Calculated properties

With r2SCAN+rVV10//rev-vdW-DF2, we obtain for SiHCl$_{3}$* → SiCl$_{3}$* + H* on F-precovered, Si-terminated NbSi$_{2}$(10$\bar{1}$2) (16.3 F/nm²) (1.53 nm² surface supercell) (remark: the same calculation in rev-vdW-DF2 missed its lab check on clean surfaces' barriers; the surface itself rearranges; the layer has a lower arrangement that the search missed; the barrier may be too high, as the path starts above the reactants' lowest state; the layer rearranges into a higher form than its reference, and a lower one may exist; may include a further rebuilding of the surface) an activation barrier from the adsorbed reactant of 3.49 eV.